Computed values

an O vacancy with added NH near the interface of amorphous SiO<sub>2</sub> on amorphous InGaZnO<sub>4</sub> (2.2 Å into the a-InGaZnO<sub>4</sub> from interface 1) was studied in TASK (remark: one site in one model; a metastable level in HSE06; the glass itself may hold the carrier; includes a wider rearrangement of the stack; the same calculation in HSE06 missed its lab check), where its (+2/+1) charge transition level above the VBM of amorphous InGaZnO<sub>4</sub> equals 0.25 eV.